Simulation summary

According to DFT-r2SCAN, a (11-20)-oriented surface of Al6Cu2AgNi [P3m1, no. 156] (film 4.1 angstroms in thickness) has a vacuum work function of 4.56 eV.
According to DFT-PBEsol, the (110) surface of MgTi2Mo [P4/mmm] (4.5 Å film) has a vacuum work function of 4.14 eV.